{"formula": "AgBi2IrO6", "sg": "R3", "xc": "DFT (r2SCAN)", "elastic stiffness C15 [GPa]": -0.4}
{"formula": "NaScSiS4", "sg": "P2_1/m, #11", "xc": "r²SCAN shifted to the HSE06 gap", "direct absorption onset at α = 1 μm⁻¹ [eV]": 3.23, "calculated optical absorption onset relative to Eg [eV]": 0.28, "direct absorption onset at α = 10 μm⁻¹ [eV]": 3.94, "direct absorption coefficient at 589 nm [per μm]": 0.00, "limiting efficiency of a 0.5-micrometre-thick solar cell based on the direct absorption spectrum [%]": 2.7}
{"formula": "BiCu3O2(SeO3)2I", "sg": "Pmmn, #59", "xc": "r²SCAN+U+rVV10", "calculated Eg (direct) [eV]": 1.31, "calculated E_gap with SO coupling [eV]": 1.08}
{"formula": "TiV4Fe", "sg": "C2/m", "xc": "DFT (r2SCAN)", "electric field gradient Vzz at Ti [×10²¹ V/m²]": 1.52, "η of the EFG at Ti": 0.99, "magnitude of the Ti quadrupole coupling constant [MHz]": 9.10, "highest-frequency Ti NQR line [MHz]": 1.74, "electric field gradient Vzz at Fe [×10²¹ V/m²]": -1.65, "η of the EFG at Fe": 0.25}
{"formula": "Na2SnGeSe4", "sg": "Pmn2_1, #31", "xc": "r²SCAN+rVV10", "electric field gradient Vzz at Na [×10²¹ V/m²]": -0.53, "η of the EFG at Na": 0.55, "magnitude of the Na quadrupole coupling constant [MHz]": 1.34, "highest-frequency Na NQR line [MHz]": 0.702, "electric field gradient Vzz at Sn [×10²¹ V/m²]": -17.5, "η of the EFG at Sn": 0.43}
{"formula": "Li2IrGa", "sg": "F-43m, #216", "xc": "DFT (r2SCAN)", "average Li Bader charge [e]": 0.84, "average Ir Bader charge [e]": -1.79, "average Ga Bader charge [e]": 0.11}
{"formula": "Pd5Cu2Ag2", "sg": "P-1, #2", "xc": "DFT (r2SCAN)", "volume per atom [Å^3/atom]": 15}
{"formula": "Rb3CdFe2F9", "sg": "C2, #5", "xc": "hybrid DFT (HSE06)", "calculated E_gap [eV]": 3.1}
{"formula": "FrMnF4·2H2O", "sg": "C2/c, #15", "xc": "r²SCAN+U", "electric field gradient Vzz at O [×10²¹ V/m²]": -13.7, "η of the EFG at O": 0.73, "magnitude of the O quadrupole coupling constant [MHz]": 8.48, "highest-frequency O NQR line [MHz]": 2.34}
{"formula": "TlWSbO6", "sg": "Ima2, #46", "xc": "DFT (r2SCAN)", "avg. Bader vol. (Tl) [Å3]": 33.0, "avg. Bader vol. (W) [Å3]": 8.8, "avg. Bader vol. (Sb) [Å3]": 8.7, "avg. Bader vol. (O) [Å3]": 14.4}
{"formula": "LaPd2Sb", "sg": "R-3m, #166", "xc": "DFT (r2SCAN)", "ΔHf [eV per atom]": -0.9}
{"formula": "Ca7Pt2Ag2", "sg": "Imm2, #44", "xc": "DFT (r2SCAN)", "spectral width of the indefinite-permittivity range [eV]": 0.00, "mean imaginary part of the interband dielectric function from 800 to 2500 nm": 34}
{"formula": "Ti2CoPt", "sg": "P4/mmm, #123", "xc": "DFT (r2SCAN)", "plasma frequency [eV]": 3.73, "vF,rms [×10⁵ m/s]": 3.56, "resistivity–mean free path product (ρλ) [×10⁻¹⁶ Ω m²]": 14.0, "plasma frequency along the direction where it is lowest [eV]": 2.23, "largest principal value of ωp [eV]": 4.29, "figure of merit ρλ along the optimal transport axis [×10⁻¹⁶ Ω m²]": 10.8}
{"formula": "Na2In(CO3)(PO4)", "sg": "P21/m", "xc": "DFT (r2SCAN)", "ratio of bulk to shear moduli (K/G)": 2.41, "compressional wave velocity [km s⁻¹]": 4.66, "transverse elastic wave velocity vt [km s⁻¹]": 2.41, "average elastic wave velocity vm [km s⁻¹]": 2.70, "Debye temperature TD [K]": 339, "minimum lattice thermal conductivity [W/(m K)]": 0.94}
{"formula": "Ni4CuZn", "sg": "Cmmm", "xc": "DFT (r2SCAN)", "calculated E_gap [eV]": 0.0}
{"formula": "Mg2(OH)3Cl", "sg": "Pnma, #62", "xc": "DFT (r2SCAN)", "average Mg Bader charge [e]": 1.76, "average O Bader charge [e]": -1.47, "average H Bader charge [e]": 0.58, "average Cl Bader charge [e]": -0.85}